tetragonal ordered FeGe$_{0.5}$Si$_{0.5}$ in P4/mmm, #123 by HSE -> calculated electronic band gap 0.0 eV
rhombohedral Ca$_{3}$NiPd$_{8}$ in R$\bar{3}$m, #166 by r²SCAN -> formation energy per atom -0.5 eV atom⁻¹
orthorhombic Ba$_{4}$BiAsO in Cmcm, #63 by r2SCAN+rVV10 shifted to the HSE06 gap -> refractive index in the long-wavelength limit 2.87, high-frequency dielectric constant ε$_{∞}$ 8.23, refractive index n (λ = 589 nm) 3.51, zero-frequency electronic birefringence Δn(0) 0.073, optical anisotropy Δn (589 nm) 0.383, direct optical absorption onset E$_{onset}$ at 1 μm⁻¹ 1.18 eV
MoTe4Br in P-1 by r2SCAN+rVV10 -> conduction-band effective mass 0.49 m_0
monoclinic C$_{12}$H$_{4}$Cl$_{4}$S$_{4}$ in P2$_{1}$/c, #14 by r2SCAN+rVV10 -> calculated min. direct gap 2.31 eV
tetragonal LaMnCoC$_{2}$ in I$\bar{4}$m2, #119 by r²SCAN -> interband imaginary permittivity ε″ at 0.5 eV 62, interband imaginary permittivity ε″ at 0.75 eV 43, interband imaginary permittivity ε″ at 1 eV 24, interband imaginary permittivity ε″ at 1.25 eV 30, interband imaginary permittivity ε″ at 1.5 eV 20, interband imaginary permittivity ε″ at 2 eV 17
Ca2LaMn4AmO12 in Pm by r2SCAN+U -> density of states at the Fermi level 0.24 per eV per atom
monoclinic BaAg$_{2}$GeSe$_{2}$S$_{2}$ in C2, #5 by r2SCAN+rVV10 -> 4p orbital population per Ge atom (occupied states) 2.2, 4p orbital population per Se atom (occupied states) 4.8, centroid of the occupied Se 4p PDOS (E$_{VBM}$ = 0) -3.43 eV, 3p orbital population per S atom (occupied states) 4.9, centroid of the occupied S 3p PDOS (E$_{VBM}$ = 0) -3.83 eV
orthorhombic AgTaO3 in Cmcm by r²SCAN -> formation energy per atom -2.2 eV atom⁻¹
Cs4Y2O4(O2) in C2/m by r²SCAN -> mean atoms-in-molecules (AIM) charge on Cs 0.79 e, mean atoms-in-molecules (AIM) charge on Y 2.15 e, mean atoms-in-molecules (AIM) charge on O -1.24 e
cubic Mg$_{3}$Rh$_{3}$Si$_{8}$ in F$\bar{4}$3m, #216 by r²SCAN -> number of interstitial electrons per formula unit 0.24
monoclinic Co$_{2}$MnTe$_{6}$ in C2/m, #12 by r2SCAN+rVV10 -> 3d orbital population per Co atom (occupied states) 8.0, mean energy of the filled cobalt 3d states measured from the Fermi level -1.64 eV, 3d orbital population per Mn atom (occupied states) 5.6, mean energy of the filled manganese 3d states measured from the Fermi level -3.31 eV, 5s orbital population per Te atom (occupied states) 1.9, mean energy of the filled tellurium 5s states measured from the Fermi level -11.41 eV
cubic CaAg$_{2}$In in Fm$\bar{3}$m, #225 by r²SCAN -> interband imaginary permittivity ε″ at 3 eV 3.8, interband imaginary permittivity ε″ at 5 eV 6.2
triclinic Ge$_{7}$Si$_{25}$ in P1, #1 by r²SCAN -> E(VB) − E(VB−1) 0.00 eV
monoclinic La$_{4}$CoO$_{8}$ in C2/c, #15 by r2SCAN+U -> stiffness matrix element C$_{46}$ -0.2 GPa
monoclinic La$_{5}$Sn in C2/m, #12 by r²SCAN -> CIE L* 85, a* (CIELAB colour) -1, CIE 1976 b* coordinate 3, C* 4
CaScIO₆ in P-31c, #163 by r²SCAN -> electron DOS effective mass 0.91 m_0, effective density of states for electrons at T = 300 K 2.2e+19 cm^-3, splitting between the lowest and second-lowest conduction bands 0.13 eV, hole effective mass m$_{h}$* 6.9 m_0, m$_{dh}$* 12 m_0, VB effective density of states at 300 K 1.1e+21 cm^-3
rhombohedral Hf$_{2}$Co$_{3}$Ir in R$\bar{3}$m, #166 by r²SCAN -> Drude plasma frequency 2.73 eV, root-mean-square Fermi velocity 2.71 ×10⁵ m/s, ρ$_{0}$ × λ 20.6 ×10⁻¹⁶ Ω m², ħω_p,min 2.42 eV, maximum Drude plasma frequency 2.87 eV, figure of merit ρλ along the optimal transport axis 19.6 ×10⁻¹⁶ Ω m²
trigonal AcNiIrO$_{6}$ in P312, #149 by r2SCAN+U -> mean Bader atomic volume of nickel 7.6 Å³, mean Bader atomic volume of actinium 22.4 Å³, mean Bader atomic volume of iridium 10.7 Å³, mean Bader atomic volume of oxygen 13.6 Å³
La4BiAs2P in P2/m by r2SCAN+rVV10 -> bulk modulus B 67 GPa
hexagonal SrIn$_{2}$As$_{2}$ in P6$_{3}$/mmc, #194 by r2SCAN+rVV10 -> 5s orbital population per In atom (occupied states) 1.1, centroid of the occupied In 5s PDOS (E$_{VBM}$ = 0) -6.24 eV, 5p orbital population per In atom (occupied states) 1.8, 4s orbital population per As atom (occupied states) 1.6, centroid of the occupied As 4s PDOS (E$_{VBM}$ = 0) -11.18 eV, 4p orbital population per As atom (occupied states) 4.1
Cs₂ThI₂Br₄ in I4/mmm, #139 by r²SCAN -> r2SCAN band gap without spin-orbit coupling 3.95 eV
tetragonal MgInAlS$_{4}$ in I$\bar{4}$, #82 by r2SCAN+SOC -> spin-splitting energy ΔE (VB) 0.00 meV, CB spin splitting 0.00 meV
trigonal RbLiNpBr$_{6}$ in P$\bar{3}$1c, #163 by r2SCAN+rVV10 -> conduction-band effective mass 46.00 m_0